Calculated properties

[r2SCAN meta-GGA] RuNi (R-3m), (10-10) face, 5.2 Å film: work function Φ = 4.73 eV
[DFT (PBEsol)] Ta2Nb3WC6 (C2/m), (100) surface, 14.1 Å film: work function Φ = 4.12 eV